Calculated properties

compound	symmetry	case	functional	doping-optimized n-type power factor at 600 K for a 10 fs scattering time [μW/(cm K²)]	maximum p-type power factor at 600 K (τ = 10 fs) [μW/(cm K²)]
SrNdON	P4/mmm	temperature: 600, doping: 20	a relaxation time of 10 fs in r2SCAN with spin-orbit coupling	23.4	36.7